diffusion Monte Carlo on cohesion (with LDA's fixed nodes) predicts that trigonal Na₂BaMgP₂O₈ (space group P3̄) has a DMC atomization energy per atom of 5.35 eV atom⁻¹.